DFT results

Formula  System  Functional  Remark  s-channel spin population in the atom's projector augmented-wave sphere [electrons]
amorphous InGaZnO4 of low density (5.24 g/cm³)  H atom (neighbours Zn at 1.64 Å (which has 3 O), Zn at 1.78 Å (4 O); nearest O at 2.50 and 2.72 Å) at an O vacancy holding one H (charge 0; as H on metal; the missing O was bonded to 1 Ga and 2 Zn; nearest metals Ga at 1.8 Å, Zn at 1.9 Å, Zn at 2.1 Å, Zn at 2.8 Å and Zn at 3.8 Å)  r2SCAN  a learned potential made the glass; it may ionize in a larger cell; this form is never the stable one in HSE06  0.026